Simulation summary

CH3Br/ZrSi2(021) (c < a < b setting, Si-terminated)
functional: rev-vdW-DF2
shortest adsorbate-to-substrate Br–Zr bond distance: 2.87 Å
intra-adsorbate C–H bond length: 1.09 Å
intra-adsorbate C–Br bond length: 2.01 Å

HBr adsorbed on hydroxylated monoclinic ZrO2(-111), with 2.3 terminal OH, 2.3 bridging OH and 2.3 H2O per nm², intact molecule, surface coverage 0.75 nm^-2
functional: r2SCAN+rVV10
remark: at best metastable, as a reacted form is lower in r2SCAN+rVV10
shortest Br(adsorbate)-Zr(surface) bond length: 3.12 Å
largest Br-H bond length change upon adsorption: 0.008 Å